We ran r²SCAN+rVV10 on triclinic Cs4Ga2Se5 [#2] and found that its Cs 5p electron count per atom (filled states) is 6.0, its occupied Cs 5p band centre relative to the VBM is -8.06 eV, its Ga 4s electron count per atom (filled states) is 1.0, its occupied Ga 4s band centre relative to the VBM is -6.56 eV, its Ga 4p electron count per atom (filled states) is 1.8 and its Se 4p electron count per atom (filled states) is 4.9.
We ran r²SCAN+U on monoclinic Ag2FeNpO6 [#12] and found that its mean atomic volume is 12 Å3/atom.
We ran r2SCAN on orthorhombic VMo2Cr3 [#65] and found that its ρλ figure of merit along the worst transport axis is 11.7 ×10⁻¹⁶ Ω m² and its transport spin polarisation is -25 %.
When Rb2As2Se3S [P1] is calculated with r²SCAN + spin-orbit coupling, the VB spin splitting is 58 meV, the spin splitting of the conduction band is 5 meV and the spin-splitting coefficient α for conduction electrons is 0.06 eV Å.
When triclinic C12H22O4Pb [#2] is calculated with r²SCAN+rVV10, the in-plane electron effective mass is 2.1 m_0, the density-of-states mass of conduction electrons is 2.7 m_0, the effective conduction band density of states (300 K) is 1.1e+20 cm^-3, the spacing of the two lowest CBs is 0.17 eV, the effective hole mass is 3.3 m_0 and the mh* (∥ layers) is 2.2 m_0.
When rhombohedral Nb2PTe2 [#166] is calculated with r²SCAN+rVV10, the 400–700 nm absorption cross section per volume of a sphere in water in the small-particle limit is 11 μm²/μm³ and the 700–1350 nm absorption cross section per volume of a sphere in water in the small-particle limit is 5.5 μm²/μm³.
We ran r2SCAN on Ho2SiO4S [Pbcm] and found that its silicon electric field gradient (Vzz) is 2.07 ×10²¹ V/m², its ηQ(Si) is 0.09, its sulfur electric field gradient (Vzz) is -3.72 ×10²¹ V/m², its ηQ(S) is 0.05, its magnitude of CQ(S) is 6.24 MHz and its S NQR frequency ν_NQR (highest line) is 3.12 MHz.
We ran r²SCAN+rVV10 on tetragonal AcSbOSe2 [#129] and found that its oxygen electric field gradient (Vzz) is 1.07 ×10²¹ V/m², its ηQ(O) is 0.00, its magnitude of CQ(O) is 0.665 MHz and its O NQR frequency ν_NQR (highest line) is 0.199 MHz.
We ran r²SCAN+rVV10 on monoclinic AgBi(IO3)4 [#9] and found that its Ag 4d electron count per atom (filled states) is 9.9, its occupied Ag 4d band centre relative to the VBM is -1.11 eV, its Bi 6s electron count per atom (filled states) is 1.9, its occupied Bi 6s band centre relative to the VBM is -8.50 eV, its Bi 6p electron count per atom (filled states) is 1.1 and its occupied Bi 6p band centre relative to the VBM is -5.16 eV.
When monoclinic Pd5Au2Zn2 [#12] is calculated with r2SCAN, the reflectance (λ = 450 nm) is 55 %, the reflectance (λ = 550 nm) is 61 %, the reflectance (λ = 633 nm) is 63 % and the reflectance (λ = 650 nm) is 63 %.
When hexagonal Sc6RhAs2 [#189] is calculated with r2SCAN, the As 4p electron count per atom (filled states) is 4.1 and the DOS-weighted average of E − EF over occupied As 4p states is -3.68 eV.
When tetragonal K2GeBr2Cl2 [#139] is calculated with r²SCAN+rVV10, the chlorine electric field gradient (Vzz) is 12.1 ×10²¹ V/m², the ηQ(Cl) is 0.17, the magnitude of CQ(Cl) is 23.9 MHz and the Cl NQR frequency ν_NQR (highest line) is 12.0 MHz.
We ran r2SCAN on CaMgRh [P-62m] and found that its calcium electric field gradient (Vzz) is -0.82 ×10²¹ V/m², its ηQ(Ca) is 0.81, its magnitude of CQ(Ca) is 0.807 MHz, its Ca NQR frequency ν_NQR (highest line) is 0.161 MHz, its magnesium electric field gradient (Vzz) is -0.79 ×10²¹ V/m² and its ηQ(Mg) is 0.12.
When orthorhombic TlBiSeCl2 [#63] is calculated with HSE06, the calculated Eg (direct) is 0.99 eV and the bandgap calculated with spin–orbit coupling (SOC) is 0.00 eV.
When rhombohedral Ba2NAt [#166] is calculated with r²SCAN+rVV10, the Ba 5p electron count per atom (filled states) is 6.0, the occupied Ba 5p band centre relative to the VBM is -12.73 eV, the N 2p electron count per atom (filled states) is 4.7, the occupied N 2p band centre relative to the VBM is -0.52 eV, the At 6p electron count per atom (filled states) is 5.6 and the occupied At 6p band centre relative to the VBM is -3.00 eV.
We ran r2SCAN on orthorhombic Hf3Mn [#71] and found that its shear modulus of elasticity is 75.2 GPa, its Young modulus is 189 GPa, its Poisson coefficient is 0.26, its mass density is 12.9 g/cm³, its bulk modulus (K) is 131 GPa and its universal elastic anisotropy index is 0.14.